DFT results

Calculations on Cr2O2(TeO3) [#40] with r2SCAN+U yield a formation energy per atom of -1.74 eV atom⁻¹.